Q: What does BEEF-vdW on rescaled rev-vdW-DF2 geometries give for the Ir(111) slab with a single Ga-for-Ir substitution at 2.2 Å depth (remark: the same calculation in rev-vdW-DF2 missed its lab check on pure metals)?
A: The E_form(Ga_Ir) with respect to GaH3(g) − 3/2 H2(g) and solid Ir is -1.93 eV and the ΔE_seg (this site minus the equivalent site at 4.4 Å depth) is -0.41 eV.

Task: estimate the BEEF-vdW on rescaled rev-vdW-DF2 geometries result for Co/Si-terminated CoSi(100) with one Si atom 3.0 Å below the surface replaced by I (remark: the same calculation in rev-vdW-DF2 missed its lab check on pure metals; the clean slab may be magnetic).
Answer: formation energy of substitutional I on the Si site relative to HI(g) − 1/2 H2(g) and Si(s) 5.18 eV